Calculated properties

When tetragonal Mg2AgGaS4 (I-42m, #121) is calculated with SevenNet-0 (machine-learned potential), the K_0 is 54 GPa.